Simulation summary

diamond cubic silicon (Fd$\bar{3}$m), interstitial Fe paired with a substitutional Sn dopant, charge +1, spin 3/2, about C2v symmetry, nucleus: Si with 4 Si at 2.33 to 2.36 Å, 4.8 Å from the atom with the most spin, mean of 2 alike; r²SCAN on HSE06 geometries (remark: the isotropic part lacks core polarization); ²⁹Si a$_{iso}$: -2.50 MHz; anisotropic ²⁹Si hyperfine constant b (A∥ = a + 2b): -1.02 MHz